When gaseous ZnI2 is calculated with PBE0-D3(BJ), the central-atom-to-ligand Zn-I distance is 2.396 Å, the intrinsic atomic orbital partial charge on the central zinc is 1.16 e and the q<sub>Bader</sub>(Zn), central atom is 0.79 e.